Computed values

crystal	space group	system	functional	remark	formation energy [eV]
CrCuAl2	P4/mmm	neutral Al-on-Cr antisite, 32-atom cell, from the pure elements	r2SCAN+rVV10	-	0.97
Ti4GaAlN2	P-6m2	neutral Al-on-Ti antisite (site 2 of 2), 32-atom cell, from the pure elements	MS1	doubtful: it includes the strain energy of another functional's geometry	1.90